crystal & system & method & migration barrier (in all three dimensions) [eV] \\
\hline
bixbyite In$_2$O$_3$ & Li interstitial migration, singly positive & HSE06 & 0.48 \\